Simulation summary

Calculations on the reaction ZnCl2(py)* + pyridine(g) → ZnCl2(py)2* (py = pyridine) at a top Zn atom (originally bonded to 3 O) on clean (101̄0)-oriented slab of wurtzite ZnO (cell area 1.34 nm²) with rev-vdW-DF2//r2SCAN+rVV10 (remark: not checked against measurements; a state may be metastable) yield a reaction energy of the ligand's uptake of -0.91 eV.